GaV2O5 [C2/c] was studied in r²SCAN+U, where its number of electrons in occupied 4s states per Ga atom equals 0.4, its normalized first moment of the occupied Ga 4s projected density of states about the VBM equals -7.48 eV, its number of electrons in occupied 4p states per Ga atom equals 0.7, its normalized first moment of the occupied Ga 4p projected density of states about the VBM equals -5.25 eV, its number of electrons in occupied 3d states per V atom equals 3.0 and its normalized first moment of the occupied V 3d projected density of states about the VBM equals -2.93 eV.

Y3ZnGe2 [Pnma] was studied in DFT-r2SCAN, where its number of electrons in occupied 4p states per Ge atom equals 3.4 and its mean energy of the filled germanium 4p states measured from the Fermi level equals -2.39 eV.

Cs3KNa2Bi2 [P3m1] was studied in r²SCAN+rVV10, where its number of electrons in occupied 6p states per Bi atom equals 4.7 and its normalized first moment of the occupied Bi 6p projected density of states about the VBM equals -0.42 eV.

Li3PaSn2Se6 [C2/m] was studied in DFT-r2SCAN, where its number of electrons in occupied 4p states per Se atom equals 4.6 and its normalized first moment of the occupied Se 4p projected density of states about the VBM equals -2.65 eV.